{"compound": "Pt2NiAgCu8", "space_group": "P2/m", "system": "neutral Ni-on-Pt antisite, 24-atom cell, from the pure elements", "method": "HSE06 hybrid DFT", "remark": "doubtful: it includes the strain energy of another functional's geometry", "defect formation energy [eV]": 0.92}
{"compound": "Co3Al3Si", "space_group": "R-3m", "system": "neutral Si interstitial, 28-atom cell, from the pure elements", "method": "DFT (PBEsol)", "defect formation energy [eV]": -0.67}
{"compound": "HfZrNb2N4", "space_group": "P-6m2", "system": "neutral Hf vacancy, 32-atom cell, from the pure elements", "method": "DFT (PBEsol)", "defect formation energy [eV]": 2.08}
{"compound": "LiAgAl2Se4", "space_group": "I-42m, No. 121", "system": "neutral Ag antisite on the Al site (Ag_Al), pure-element reservoirs, 40-atom supercell", "method": "r2SCAN meta-GGA", "defect formation energy [eV]": 3.64}